Calculations on a surface Zr atom (bonded to 6 O, and to C of the adsorbate; 1.8 Å below the adsorbate-free surface's top heavy atom) beside reacted CF2 (split into CHFO (with OH from the slab, on Zr) and F (on Zr)) on hydroxylated monoclinic ZrO2(-111), with 4.5 bridging OH per nm² (coverage 0.75 per nm²) with PBEsol ΔSCF on r²SCAN+rVV10 geometries (remark: its lab check passed, but had no case like this; its calibration, in a metal, may not carry over; other products may be lower; less sure for a transition metal in a compound) yield a Zr 3d5/2 core ionization energy (relative to the vacuum level of the surface with no adsorbate, calibrated using one experimental peak) of 185.76 eV.